orthorhombic Sr3Rh8B6(010) slab in Fmmm by r²SCAN => surface formation energy 1.51 J m-2
monoclinic HfW2O8 in C2/c by r2SCAN+rVV10 => formation energy per atom -2.73 eV/atom
ScHf2NbCo8 in R3m by GGA-PBEsol => magnetization M 0.00 Bohr magnetons per atom
monoclinic Mg4FeO5 in C2/m by r2SCAN+U => average volume per atom 9.5 Å³ per atom